Relaxed structures from a DFT study of the reaction Al(CH3)2Cl* → Al(CH3)2* + Cl* on Al-terminated Al3Ti(110) precovered with 6.4 I per nm²

They can include metastable forms and reference structures, such as a clean host or a free molecule. Learned potentials proposed many of the starting structures, and made any amorphous part.

A slab (Al66I9Ti18), relaxed in rev-vdW-DF2 with the first 48 atoms held:
93
Lattice="10.842 0 0 -2.7105 12.9145 0 0 0 27.5" pbc="T T F"
Al 1.355 2.152 6
Al 4.066 2.152 6
Al 6.776 2.152 6
Al 9.487 2.152 6
Al -1.355 6.457 6
Al 1.355 6.457 6
Al 4.066 6.457 6
Al 6.776 6.457 6
Al -1.355 10.762 6
Al 1.355 10.762 6
Al 4.066 10.762 6
Al 6.776 10.762 6
Al 0 0 7.355
Ti 2.711 0 7.355
Al 5.421 0 7.355
Ti 8.132 0 7.355
Ti 0 4.305 7.355
Al 2.71 4.305 7.355
Ti 5.421 4.305 7.355
Al 8.132 4.305 7.355
Al 0 8.61 7.355
Ti 2.711 8.61 7.355
Al 5.421 8.61 7.355
Ti 8.131 8.61 7.355
Al 1.355 2.152 8.71
Al 4.066 2.152 8.71
Al 6.776 2.152 8.71
Al 9.487 2.152 8.71
Al -1.355 6.457 8.71
Al 1.355 6.457 8.71
Al 4.066 6.457 8.71
Al 6.776 6.457 8.71
Al -1.355 10.762 8.71
Al 1.355 10.762 8.71
Al 4.066 10.762 8.71
Al 6.776 10.762 8.71
Ti 0 0 10.066
Al 2.711 0 10.066
Ti 5.421 0 10.066
Al 8.132 0 10.066
Al 0 4.305 10.066
Ti 2.71 4.305 10.066
Al 5.421 4.305 10.066
Ti 8.132 4.305 10.066
Ti 0 8.61 10.066
Al 2.711 8.61 10.066
Ti 5.421 8.61 10.066
Al 8.131 8.61 10.066
Al 1.367 2.166 11.362
Al 4.059 2.17 11.362
Al 6.776 2.18 11.387
Al 9.501 2.151 11.415
Al 1.34 6.446 11.367
Al -1.355 6.457 11.372
Al 4.067 6.458 11.429
Al 6.79 6.468 11.368
Al 1.356 10.734 11.386
Al 4.073 10.745 11.361
Al 6.766 10.745 11.363
Al -1.367 10.763 11.416
Ti 8.143 0.014 12.73
Ti -0.01 12.898 12.731
Ti 0.02 4.274 12.83
Ti 5.447 4.3 12.835
Ti 2.686 8.616 12.834
Ti 8.111 8.64 12.828
Al 0 -0.001 12.945
Al 2.744 4.304 12.919
Al 8.165 4.281 12.895
Al -0.034 8.635 12.895
Al 5.388 8.612 12.925
Al 5.422 0 12.963
Al 6.835 2.024 14.042
Al 4.097 2.134 14.012
Al 1.338 2.151 14.031
Al 6.717 6.393 13.979
Al -1.355 6.459 13.993
Al 1.417 6.524 13.977
Al 4.038 10.783 14.014
Al 6.796 10.766 14.037
Al 1.297 10.891 14.039
Al 9.502 2.091 14.233
Al -1.37 10.82 14.232
Al 4.066 6.454 14.25
I 6.199 3.66 15.977
I 0.23 5.225 15.982
I 7.912 7.684 15.988
I 1.944 9.264 15.975
I 2.736 1.893 16.339
I 5.404 11.012 16.346
I 9.612 1.801 16.825
I -1.474 11.109 16.827
I 4.068 6.462 16.884
